First-principles data

Within DFT (PBEsol), HfO₂ in the antipolar Pbca structure, dual-substituted on the cation sublattice with 9.38% Y and 9.38% V (σ = 0, single SQS configuration, Hf₂₆Y₃V₃O₆₄) (remark: not checked against measurements) is found to have a shortest cell edge in the pseudocubic setting of 4.984 Å, a second-longest pseudocubic lattice parameter of 5.049 Å and a largest of the three pseudocubic cell lengths of 5.211 Å.